Calculations on Na3H2At (I4/mmm) (-2% biaxial strain in the (001) plane) with PET-MAD-S 1.6+D3(BJ) (machine-learned potential) yield an energy relative to the unstrained cell of 2.675 meV/atom and a mean in-plane stress, positive in tension of -1.102 GPa.
Calculations on La<sub>2</sub>Ag<sub>2</sub>O<sub>5</sub> (C2/m, No. 12) (-3% biaxial strain in the (100) plane) with r2SCAN meta-GGA (remark: doubtful) yield an energy relative to the unstrained cell of 19.33 meV/atom.
With PET-OMat-S (machine-learned potential), we obtain for YSc<sub>2</sub>AlN<sub>4</sub> (R-3m, No. 166) (+0.8% biaxial strain in the (10-10) plane) an energy relative to the unstrained cell of 1.726 meV/atom and a mean in-plane stress, positive in tension of 2.962 GPa.
With MACE-MPA-0 (machine-learned potential), we obtain for ZnSiN2 (P3m1) (+1.5% uniaxial strain along [11-20]) an energy relative to the unstrained cell of 1.782 meV/atom and a uniaxial stress, positive in tension of 3.463 GPa.
Calculations on CaWO<sub>4</sub> (P2/c, No. 13) (+0.8% biaxial strain in the (100) plane) with PET-MAD-S 1.6 (machine-learned potential) yield an energy relative to the unstrained cell of 0.811 meV/atom and a mean in-plane stress, positive in tension of 1.327 GPa.
With rigid-ion Morse (force field), we obtain for cubic perovskite SrSiO<sub>3</sub> (-2.4% uniaxial strain along [110], other dimensions held) an energy relative to the unstrained cell of 8.368 meV/atom and a uniaxial stress, positive in tension of -11.01 GPa.
With DFT (PBEsol), we obtain for cubic BaF2 (Fm-3m) (-3% biaxial strain in the (001) plane, other dimensions held) an energy relative to the unstrained cell of 18.43 meV/atom and a mean in-plane stress, positive in tension of -4.883 GPa.
Calculations on In<sub>2</sub>Ga<sub>2</sub>Se<sub>3</sub>Te (Cm, No. 8) (+1% biaxial strain in the (100) plane) with r2SCAN+rVV10 yield an energy relative to the unstrained cell of 1.670 meV/atom and a mean in-plane stress, positive in tension of 0.928 GPa.